Q: What does DFT (r2SCAN) give for NiSbO4 [I41md]?
A: The calculated VBM–CBM gap is 0.00 eV.